Simulation summary

Q: What does TASK on r2SCAN geometries give for BP (F-43m) with Si on 6.25% of the P sites (2.7×10²¹ cm⁻³) (periodic array of neutral dopants, at the undoped r2SCAN lattice, no spin-orbit coupling) (remark: the same calculation in HSE06 missed its lab check)?
A: The calculated bandgap shift upon doping, measured between the host-like band edges is -0.137 eV.

Task: estimate the r2SCAN result for MgZnO2 (Pmc21) with Ce on 3.12% of the Mg sites (6.6×10²⁰ cm⁻³) (ordered alloy, periodic array of neutral dopants, at the undoped r2SCAN lattice, no spin-orbit coupling) (remark: the same calculation in HSE06 missed its lab check).
Answer: calculated bandgap shift upon doping, measured between the host-like band edges -0.007 eV

Q: What does TASK on r2SCAN geometries give for AlP (F-43m) with Be on 3.12% of the Al sites (7.6×10²⁰ cm⁻³) (periodic array of neutral dopants, at the undoped r2SCAN lattice, no spin-orbit coupling) (remark: the same calculation in HSE06 missed its lab check)?
A: The calculated bandgap shift upon doping, measured between the host-like band edges is -0.023 eV.

Task: estimate the r2SCAN result for B-substituted InGaZnO4 (R3m, 11.1% of the In sublattice, 1.4×10²¹ cm⁻³) (crystalline, separate Ga and Zn layers, periodic dopants (q = 0, site sym. m), undoped r2SCAN cell, w/o SOC) (remark: the same calculation in HSE06 missed its lab check; another form is close in energy, and other methods may prefer it).
Answer: calculated bandgap shift upon doping, measured between the host-like band edges -0.049 eV